Within G0W0@ωB97X-D3(BJ)//ωB97X-D3(BJ), gaseous Mo(O)H2 (name: dihydridooxomolybdenum) (remark: not checked against measurements) is found to have a binding energy of occupied level 7, counted from the highest, with levels of like energy grouped of 14.1 eV, a binding energy of occupied level 8, counted from the highest, with levels of like energy grouped of 14.2 eV and a binding energy of occupied level 9, counted from the highest, with levels of like energy grouped of 28.6 eV.
Within LAK ΔSCF on r²SCAN geometries, an O atom (bonded to 1 Si at 1.64 Å and 1 Ta at 1.91 Å with an angle of 134°; 2.5 Å from the defect's centre; 2.0 Å into the amorphous SiO2 from the electrode's outer plane) at an O vacancy (3.9 Å into the amorphous SiO2 from the electrode's outer plane) in a stack of TaN(001)/a-SiO<sub>2</sub>/TaN(001) MIM structure with 4.0 added oxygen atoms per nm² (remark: atoms' shifts narrowly missed their lab check; one small model of the interface; the oxide's binding energies are probably too high) is found to have an O 1s CEBE (zero at E<sub>F</sub>, scale calibrated to one measured line) of 531.21 eV.
interstitial O near the interface of amorphous HfO2 on amorphous SiO2 (4.0 Å into the amorphous SiO2 from interface 1, bonded to 2 O at charge +2, bonded to 3 Hf at charge -2) was studied in HSE06 hybrid DFT (remark: one site in one model; the defect moves or rebonds away from this site; its depth differs with its charge; this method missed its lab check), where its one third of the trace of the 17O hyperfine tensor A, atom with the most spin, charge state -1 equals -65.0 MHz.
Within ωB97X-D3(BJ), the product complex of the gas-phase protolysis Hf(N(CH3)2)4 + (CH3)2NNH2 → Hf(CH3N(CH3)NH)(N(CH3)2)3 + HN(CH3)2 (singlet state) is found to have an entropy difference ΔS vs. free reactants (298 K, 1 bar) of -216.9 J/(mol K) and a Hirshfeld charge of the first reactant fragment of 0.00 e.
Within HSE06 on r²SCAN geometries, an extra Sn atom in amorphous ZrO2 (charge +1, Fermi level at mid-gap, mean over cells' lowest sites) (remark: not checked against measurements; a learned potential made the glass; charge or spin leaves the guest in some cells) is found to have an E<sub>sol</sub> (ref. free Sn atom) of -1.60 eV.
the Ta-O bond cleavage of cluster TaO(OH)<sub>2</sub>-OTaO(OH)<sub>2</sub> (modelling Ta<sub>2</sub>O<sub>5</sub>) by aqueous oxalic acid (microsolvated by 3 extra waters, 1 mol/L etchant, metal binds the entering ligand first) was studied in ωB97M-V/C-PCM//B3LYP-D4 (remark: this method missed its lab check; the metal has fewer neighbors than in many solids, so may react far more easily than its film; the metal may hold too few waters; ωB97M-V's barriers on metals are below measured ones; forms with a further bridge, which can be much lower, were left out), where its Gibbs free energy barrier at 25 °C (largest rise from the reactants or any preceding minimum) equals 76.4 kJ/mol and its decadic logarithm of the Eyring–Polanyi rate per bond in s⁻¹ at 25 °C with etchant at 1 mol dm⁻³ equals -0.6.
Within LAK on r²SCAN geometries, 4H-SiC (P63mc) with a substitutional Zn concentration of 3.0×10²¹/cm³ (6.25% of Si lattice sites) (uncharged dopants in a regular array, each on a hexagonal site next to 4 carbon atoms, r2SCAN lattice as before doping, 3m symmetry at the dopant, SOC ignored) (remark: not checked against measurements; another form is close in energy, and other methods may prefer it; its carriers are neither clearly free nor bound; the valence band edge is ill-defined) is found to have a computed average majority-spin in-gap impurity band energy relative to the VBM of 0.31 eV, a computed onset of the in-gap majority-spin impurity band (VBM set to zero) of -0.16 eV, a computed majority-spin in-gap impurity band maximum above the valence band edge of 0.67 eV, an occupied fraction of the impurity-derived majority-spin gap states of 38 %, a projection of the spin-up (majority) in-gap impurity band onto the Zn atom of 19 % and a degree of localisation of the majority-spin in-gap impurity band on the atoms neighbouring Zn of 55 %.
6-layer MoS<sub>2</sub> with the layer registry AbA/BcB/CaC/BcB/AbA/BcB (stacking sequence read from the bottom up, capital letters denote anions) was studied in HSE06-D3(BJ) on r²SCAN+rVV10 geometries (remark: not checked against measurements), where its out-of-plane potential difference (top minus bottom, in vacuum) equals -49.4 mV and its vertical 2D polarization (up is positive) equals -0.437 pC/m.
An N atom (bonded to 2 C and Hf, and to Hf of the surface) of intact adsorbed Hf(NMe2)4 on aminated monoclinic HfO2(001), with 3.8 bridging NH2 and 3.8 bridging OH per nm² (coverage 0.95 per nm²) was studied in r²SCAN ΔSCF on r²SCAN+rVV10 geometries (remark: not checked against measurements; the surface is metastable, as it has a lower form; at best metastable, as a reacted form is lower), where its N 1s binding energy shift relative to N bonded to 2 C and one Hf in gas-phase TDMAH equals -1.14 eV, its nitrogen 1s chemical shift (initial-state part, relative to nitrogen bonded to 2 C and Hf in TDMAH vapour) equals 0.00 eV and its screening component of ΔE<sub>B</sub>(N 1s) vs. N bound to 2 C and Hf in TDMAH vapor equals -1.14 eV.
a shorted capacitor of wurtzite Al0.67Sc0.33N (0001) between Co(0001) electrodes (8 cation planes thick, ordered alloy with zigzag chains of the rarer cation, hcp Co strained to fit the film, abrupt single-domain model) was studied in r²SCAN+rVV10 (remark: not checked against measurements; an electrode reconstructed), where its polarization along the film normal for the mid-film geometry at zero electric field, with respect to the layered hexagonal structure equals 107.3 μC cm⁻², its electric flux density at the center of the film equals 107.6 μC cm⁻² and its out-of-plane strain at the film center relative to bulk with the same in-plane lattice parameters equals 0.3 %.
The ligand transfer F* + Ga(NMe2)3 → NMe2* + GaF(NMe2)2, which hands NMe2 to a top Al atom (originally bonded to 3 O and 3 F) on fluorinated α-Al<sub>2</sub>O<sub>3</sub>(0001) with 15.3 F/nm² (cell area 1.37 nm²) was studied in ωB97M-V//r²SCAN+rVV10 (remark: r2SCAN+rVV10 missed its lab check on barriers; a surface atom is also pulled from its site; no saddle was found; the product has a lower form), where its E<sub>a</sub> from the adsorbed state equals 3.40 eV and its overall activation barrier including product desorption (maximum energy increase from any state to a subsequent one) equals 3.40 eV.
the reaction Cu(P(CH3)3)(acac)* → Cu(P(CH3)3)* + acac* on Al-terminated θ-CuAl2(001) precovered with 21.9 Cu per nm² (1.83 nm² cell, acac: acetylacetonate) was studied in harmonic transition-state theory on rev-vdW-DF2 (remark: this method missed its lab check on clean surfaces' barriers; the surface itself rearranges; a bond is so stretched that an adsorbate may be little more than its pieces; the layer rearranges into a lower form than its reference; an adsorbed state may be short-lived; it may split as it lands; the saddle has no imaginary mode on a rigid slab; counts from the reactant's rearranged layer; the layer is metastable; may be too fast, as any rise to the separated fragments isn't counted), where its log10 of the rate constant of the forward reaction in s⁻¹ at 200 °C equals 8.4, its log10 of the rate constant of the forward reaction in s⁻¹ at 300 °C equals 9.1 and its log10 of the rate constant of the forward reaction in s⁻¹ at 400 °C equals 9.6.
a short-circuited Pt(111)/Hf<sub>0.5</sub>Zr<sub>0.5</sub>O<sub>2</sub>(111)/Pt(111) capacitor with the film in the ferroelectric Pca2_1 phase (6 cation planes thick, ordered alloy, fcc Pt strained to fit the film, abrupt single-domain model, polarization counted from cubic fluorite, with 1/2 O added and 1/2 H added for each outermost cation at its top interface, polarized away from the top interface) was studied in RPBE on r²SCAN+rVV10 geometries (remark: not checked against measurements; an electrode reconstructed; an electrode reconstructed in the reference capacitor), where its change in electron barrier height at the top interface relative to the stoichiometric interface equals 0.50 eV.
An In atom (bonded to 5 O; to 4 O without the defect; 2.48 Å from the defect) at interstitial H (charge -1; as a hydroxyl; nearest metals In at 2.4 Å, In at 2.5 Å, In at 2.7 Å, In at 2.9 Å and Ga at 3.2 Å) in amorphous oxide with a metal composition of In:Ga:Zn = 10:1:1 was studied in r2SCAN meta-GGA (remark: such values missed their lab check, which had only other elements; a learned potential made the glass; it may ionize in a larger cell; metals trap two of the electrons, and in HSE06 such forms are almost never as stable as charge +1; includes a lasting rearrangement of the glass), where its ¹¹⁵In quadrupolar coupling constant C_Q equals -125 MHz and its electric field gradient asymmetry parameter equals 0.76.
Within r2SCAN meta-GGA, Be on the Ga site adjacent to Ca on the Ga site in wurtzite GaN [P6<sub>3</sub>mc] (lowest-energy structure taken separately for each charge) (remark: not checked against measurements) is found to have a lowest principal value of the force dipole tensor at defect charge q = 0 (positive when it dilates the crystal) of -0.4 eV, an intermediate eigenvalue of the elastic dipole tensor in charge state 0 (positive for lattice expansion) of 3.9 eV and a largest eigenvalue of the defect force-dipole tensor at charge 0 (positive when the defect expands the lattice) of 11.7 eV.
Within r²SCAN+rVV10, the band of the antisymmetric N-H stretch of hydrogen-bonded NH2 bonded to Al (2 modes per cell) at the reacting site after the step N-H* + N-Hf(NH2)3* → (N)2Hf(NH2)2* + NH3 (earlier: HfCl4 binds at N-H and loses Cl as HCl, then NH3 replaces the grafted group's Cl with NH2, releasing HCl (three times)) on AlN(10-10), with one NH2 on each top Al and one H on each top N (0.9 nm² cell) (remark: the product may have lower forms) is found to have an average bond length for the stretching mode of 1.013 Å and an interatomic force constant along the bond axis, from the Cartesian Hessian of 41.4 eV/Å².